crystal  functional  remark  segregation energy from its most stable site in bulk Ru (negative if bound) [eV]
Al diffusion along the [1-210] symmetric tilt boundary with a (10-13) boundary plane in hcp Ru  r2SCAN  this method missed its lab check  -0.51